Simulation summary

double perovskite Ba2YSbO6 (Fm-3m) | LDA | calculated E_gap 4.31 eV